Simulation summary

Ti7O13 in No. 12
functional: r2SCAN
mass per unit volume: 4.04 g cm⁻³
energy above the convex hull of competing phases: 13 meV/atom
cohesive energy per atom: 6.77 eV/atom
electronic DOS g(EF): 0.14 per eV per atom
experiment: Ti7O13 (triclinic, P-1): cohesive energy 6.5599 eV per atom (0 K)

Co4NiGe in C2/m
functional: r2SCAN
mean atomic volume: 11 Å³ per atom

Ga8In2Pt2Ni3 in No. 166
functional: r2SCAN
formation energy per atom: -0.4 eV/atom

Cs2Ge2Se5 in No. 215
functional: an optimally tuned hybrid (PBE-based, with a spin-orbit correction)
computed band gap indirectness (E_dir − Eg) from the optimally tuned hybrid: 0.00 eV

Zn2SCl2 in No. 119
functional: r2SCAN
computed bandgap: 3.6 eV

Hf2Al5Sc14N12 in No. 51
functional: r2SCAN
mass per unit volume: 4.82 g cm⁻³
cohesive energy per atom: 6.05 eV/atom
electronic DOS g(EF): 0.18 per eV per atom

Ga4Cr(310) surface in No. 229, spin-unpolarized
functional: r2SCAN
work function φ: 3.9 eV

Ga2Si5O13 in No. 15
functional: r2SCAN+rVV10
mass per unit volume: 4.96 g cm⁻³
energy above the convex hull of competing phases: 140 meV/atom
cohesive energy per atom: 6.05 eV/atom

IrPt7O15F in No. 144
functional: B3LYP
net magnetization: 0.0 μB/atom

Ta24Tl3S16 in No. 3
functional: r2SCAN
formation energy per atom: -0.8 eV/atom

Re2Ba3O9 in No. 166
functional: r2SCAN
G: 59 GPa
elastic modulus: 151 GPa

CdHg2S3 in No. 9
functional: r2SCAN+rVV10
G: 14 GPa
elastic modulus: 39 GPa

Zr2Si in No. 140
functional: r2SCAN
net magnetization: 0.0 μB/atom

NiThS2 in P21/c
functional: r2SCANh
computed bandgap: 1.1 eV

AlLi3B6C6 in No. 162
functional: r2SCAN+rVV10
formation energy per atom: -0.3 eV/atom

Au2TbCa2As2 in No. 166
functional: r2SCAN
remark: 4f moments left out
net magnetization: 0.0 μB/atom

ilmenite-type KSbO3
functional: PBE0
formation energy per atom: -1.6 eV/atom

Sn4Hf5 in No. 193
functional: r2SCAN
mean atomic volume: 22 Å³ per atom

CuP2O6 in No. 15
functional: r2SCAN+U+rVV10
formation energy per atom: -2.0 eV/atom

Al4RhBa in No. 51
functional: r2SCAN
mean atomic volume: 22 Å³ per atom

TaLi3O4 in No. 12
functional: r2SCAN
net magnetization: 0.0 μB/atom

Y3Si4 in Cmcm, (010) surface
functional: r2SCAN+rVV10
surface energy σ: 1.2 J/m^2

CrAuTe4 in No. 14
functional: r2SCAN
computed bandgap: 0.0 eV

YRh2 in P63/mmc, (21-30) surface
functional: r2SCAN
work function φ: 3.6 eV

ThBaP2 in No. 194
functional: r2SCAN
net magnetization: 0.0 μB/atom

AuCa2N in No. 63, V_N× defect
functional: r2SCAN+rVV10
total magnetic moment difference (cell with one vacancy minus perfect cell): 0.00 Bohr magnetons

CaAgTlIn in Pnma
functional: r2SCAN
mass per unit volume: 7.81 g cm⁻³
energy above the convex hull of competing phases: 12 meV/atom
cohesive energy per atom: 2.71 eV/atom
electronic DOS g(EF): 0.32 per eV per atom

Hf3ScC4 in No. 87
functional: r2SCAN
bulk modulus B: 222 GPa

ScGaTeS2 in P-3m1
functional: HSE06+D3
net magnetization: 0.0 μB/atom

InAu3Pd6 in No. 166
functional: r2SCAN
mass per unit volume: 13.87 g cm⁻³
energy above the convex hull of competing phases: 30 meV/atom
cohesive energy per atom: 3.96 eV/atom
electronic DOS g(EF): 0.69 per eV per atom

NbScGe2 in No. 31
functional: r2SCAN+rVV10
mass per unit volume: 6.75 g cm⁻³
energy above the convex hull of competing phases: 100 meV/atom
cohesive energy per atom: 5.44 eV/atom
electronic DOS g(EF): 0.15 per eV per atom

Cu2La4Te3 in No. 12
functional: r2SCAN, harmonic
r2SCAN frequency of the lowest optical mode at Γ (negative values denote imaginary frequencies): 33 cm-1
r2SCAN frequency of the highest-lying Γ phonon before the LO-TO correction: 168 cm-1
lowest cell-doubling phonon frequency (r2SCAN, negative if imaginary): 11 cm-1
frequency of the most unstable phonon mode from r2SCAN (negative, or 0 if all modes are stable): 0 cm-1
highest frequency in the r²SCAN phonon dispersion: 173 cm-1
r2SCAN phonon frequency averaged over all modes: 103 cm-1